* V6GeSi [Pm-3]: PBEsol (remark: doubtful) resistivity at 300 K 131.5 μΩ cm
* RbLi2ScSb2 [P-3m1]: AM05 volume 26.7 Å³/atom